First-principles data

We ran transition-state theory on HSE06-D3(BJ)//r²SCAN+rVV10 on Mo(CO)6 adsorbed on AlN(0001), with NH2 on three in four of the top Al atoms and NH3 on the rest (1.00 nm² cell, gas at 10 Pa) (remark: not checked against measurements; the polar slab has an unscreened field) and found that its log10 of the equilibrium site occupancy (fraction of sites) by the intact molecule at 250 °C, neglecting reactions is -8.9.